Crystal & Symmetry & Case & Theory & Result \\
\hline
Fe2Pt & I41/amd & - & PBEsol+DMFT & max. long-lived d moment (PM state) 2.218 Bohr magnetons; max. instantaneous d moment 2.602 Bohr magnetons \\
Mn2Te3 & P63/mcm & - & PBEsol+DMFT & max. long-lived d moment (PM state) 3.132 Bohr magnetons; max. instantaneous d moment 3.366 Bohr magnetons \\
Pd2CuAl & I4/mmm & - & PBEsol+DMFT & max. long-lived d moment (PM state) 0.000 Bohr magnetons; max. instantaneous d moment 0.669 Bohr magnetons \\
Fe3CoP4 & Pm & Mn replacing Co, 1 in 4 & PBEsol+DMFT & max. long-lived d moment (PM state) 0.680 Bohr magnetons; max. instantaneous d moment 1.902 Bohr magnetons \\
MnNi3 & P63/mmc & Fe substituting for Mn, 1 in 6 & PBEsol+DMFT & max. long-lived d moment (PM state) 3.474 Bohr magnetons; max. instantaneous d moment 3.650 Bohr magnetons \\
Cr3Co & - & (001) film, about 8 Å thick ({110} on the underlying cubic axes) & PBEsol+DMFT & max. long-lived d moment (PM state) 1.668 Bohr magnetons; max. instantaneous d moment 2.691 Bohr magnetons; mass enhancement factor 2.220 \\
YRhPO & P4/nmm & (101)-oriented surface, 10.5 Å film & PBEsol+DMFT & max. long-lived d moment (PM state) 0.039 Bohr magnetons; max. instantaneous d moment 1.201 Bohr magnetons; mass enhancement factor 1.039 \\
Ca2PtPd3Ga4 & P-4m2 & neutral Ca antisite on the Pd site (5-fold site), 30-atom cell & PBEsol+DMFT & max. long-lived d moment (PM state) 0.025 Bohr magnetons; max. instantaneous d moment 0.714 Bohr magnetons \\
BaCuCrTe3 & P21/m & - & PBEsol+DMFT & max. long-lived d moment (PM state) 3.442 Bohr magnetons; max. instantaneous d moment 3.629 Bohr magnetons \\
Zr4Fe2As3 & Amm2 & - & PBEsol+DMFT & max. long-lived d moment (PM state) 1.525 Bohr magnetons; max. instantaneous d moment 2.171 Bohr magnetons; mass enhancement factor 3.720 \\
Ni5Si & P-62m & - & PBEsol+DMFT & max. long-lived d moment (PM state) 0.156 Bohr magnetons; max. instantaneous d moment 1.015 Bohr magnetons; mass enhancement factor 1.675 \\
Nb2V2CN3 & P3m1 & (11-20)-oriented surface, 4.3 Å film & PBEsol+DMFT & max. long-lived d moment (PM state) 0.499 Bohr magnetons; max. instantaneous d moment 1.825 Bohr magnetons; mass enhancement factor 1.298 \\
LaTiP2O8 & C2 & - & PBEsol+DMFT & max. long-lived d moment (PM state) 0.988 Bohr magnetons; max. instantaneous d moment 1.328 Bohr magnetons \\
IrNiO4 & P2/c & (001)-oriented surface, 10.0 Å film & PBEsol+DMFT & max. long-lived d moment (PM state) 0.995 Bohr magnetons; max. instantaneous d moment 1.541 Bohr magnetons; mass enhancement factor 3.103 \\
ZrTiGe & I4/mmm & (001)-oriented surface, 7.4 Å film & PBEsol+DMFT & max. long-lived d moment (PM state) 0.315 Bohr magnetons; max. instantaneous d moment 1.645 Bohr magnetons; mass enhancement factor 1.179 \\
Ti3HfCN3 & Pm-3m & - & PBEsol+DMFT & max. long-lived d moment (PM state) 0.077 Bohr magnetons; max. instantaneous d moment 1.456 Bohr magnetons \\